Ge6As5P, two-dimensional structure / revPBE / mixing enthalpy ΔH_mix with respect to GeP and GeAs in the same 2D structure 1.86 meV per atom